DFT results

According to HSE06 on r²SCAN geometries, an O atom (bonded to 1 In, 1 Ga and 1 Zn; 3.24 Å from the defect) at an O vacancy (charge +2; the missing O was bonded to 2 In and 1 Ga; nearest metals In at 2.5 Å, Ga at 3.0 Å, In at 3.0 Å, Zn at 3.1 Å and In at 3.3 Å) in a-InGaZnO4 (low density, 5.53 g/cc) (remark: such values missed their lab check; a learned potential made the glass) has a ¹⁷O quadrupole coupling constant (C_Q) of 4.64 MHz.